DFT results

According to r2SCAN molecular dynamics, one impact of a neutral 15 eV Ar atom on rearranged form of amorphous Si3N4 with NH2 and NH (incident along the normal, aimed at a point 0.1 Å from the highest Si atom, on a line that passes 0.60 Å from H 0.7 Å above the top and 0.66 Å from N at the top, slab at 0 K) (remark: the total energy wasn't well conserved; one trajectory, not a mean; a learned potential made the glass) has a greatest recoil energy of any of the slab's Si atoms of 0.77 eV, a greatest recoil energy of any of the slab's N atoms of 6.52 eV and a greatest recoil energy of any of the slab's H atoms of 0.82 eV.